Computed values

Within HISS+SOC, A15 PdTi3 is found to have a lowest optical phonon frequency at Γ (imaginary shown as negative) of 141.4 cm-1.